r2SCAN+rVV10 gives antipolar Pbca-HfO2 with 3.12% of the host cations replaced by magnesium and 1.56% of the oxygen sites left vacant to compensate (on a (001) polar-phase template at +1% epitaxial strain, in its own energetically favored orientation, one Hf31MgO63 quasirandom configuration) a mean Bader charge of Mg of 1.77 e, a mean Bader charge of Hf of 2.73 e and a mean Bader charge of O of -1.37 e.